DFT results

## NbSiSe [P4/nmm, no. 129]
RPA@r2SCAN results
formation energy: -0.7 eV atom⁻¹

## Ba3Ti2O7 [Imm2], -2% biaxial strain in the (010) plane
DFT (r2SCAN) results
remark: doubtful
hole eff. mass (directional harmonic avg.): 1.383 mₑ

## WMo<sub>2</sub>Ni<sub>2</sub> [I4mm, no. 107]
DFT (r2SCAN) results
density: 12.01 g cm⁻³
average nearest-neighbor distance: 2.560 Å
lattice constant a: 3.128 Å
c-axis lattice parameter: 13.94 Å
⟨d<sub>NN</sub>⟩ (Ni site, 14-fold coordination): 2.735 Å

## Hf5Fe4Ga [P4/mmm]
HISS results
calculated band-gap energy: 0.0 eV

## Ru<sub>3</sub>CoCu<sub>6</sub>Al<sub>2</sub> [Cm, no. 8]
SevenNet-0 (machine-learned potential) results
remark: doubtful: it relaxed to a cell whose proportions differ from the given one's by over 8%
formation energy: 0.0 eV atom⁻¹

## Mo<sub>3</sub>Pd [Pm-3n, no. 223]
SevenNet-0 (machine-learned potential) results
formation energy: -0.1 eV atom⁻¹

## Ti<sub>3</sub>Co<sub>5</sub> [Cmmm, no. 65]
MACE-MPA-0 (machine-learned potential) results
min. optical phonon freq. at Γ (imag. as negative): 62.43 cm^-1

## BaOsF<sub>6</sub> [R-3m, no. 166], at 2.5 GPa
DFT (LDA) results
maximum local spin moment: 1.530 Bohr magnetons

## Si7C6Ge [R3m]
GFN1-xTB (tight binding) results
calculated band-gap energy: 0.0 eV

## Hg<sub>5</sub>Sn<sub>2</sub>S<sub>7</sub> [C2/m, no. 12], at 2 GPa
DFT (LDA) results
density of states within about 0.4 eV of the Fermi energy: 0.244 states/eV per atom

## PO2 [I41/amd]
WC results
calculated band-gap energy: 0.0 eV

## KRuO<sub>3</sub> [P2<sub>1</sub>/c, no. 14], +0.5% biaxial strain in the (001) plane
DFT (r2SCAN) results
volume: 19 A^3/atom

## In<sub>2</sub>Al<sub>5</sub>P<sub>6</sub>As [R3m, no. 160], -0.75% biaxial strain in the (11-20) plane
DFT (r2SCAN) results
hole eff. mass (directional harmonic avg.): 0.367 mₑ
strain energy: 1.329 meV/atom
average in-plane stress (σ<sub>xx</sub> + σ<sub>yy</sub>)/2 (tensile > 0): -1.279 GPa

## PuIn<sub>2</sub> [Cmmm, no. 65], +0.75% biaxial strain in the (100) plane
PBEsol+SOC results
remark: not the ground state
density of states within about 0.4 eV of the Fermi energy: 1.933 states/eV per atom
maximum local spin moment: 4.752 Bohr magnetons
maximum absolute m<sub>orb</sub> over all atomic sites: 2.340 Bohr magnetons

## WCu3 [Fm-3m], -1.2% biaxial strain in the (001) plane
DFT (r2SCAN) results
density: 12.35 g cm⁻³
average nearest-neighbor distance: 2.539 Å
shortest bond length from Cu to its first coordination sphere: 2.539 Å
longest center-to-vertex distance in the Cu coordination polyhedron: 2.539 Å
strain along the (001) plane normal: 2.389 %

## Sc<sub>4</sub>FeAl<sub>3</sub> [P4/mmm, no. 123]
DFT (r2SCAN) results
lattice constant a: 3.238 Å
c-axis lattice parameter: 13.88 Å
density: 3.613 g cm⁻³
average nearest-neighbor distance: 2.847 Å
shortest bond length from Al to its first coordination sphere: 2.922 Å
longest center-to-vertex distance in the Al coordination polyhedron: 3.670 Å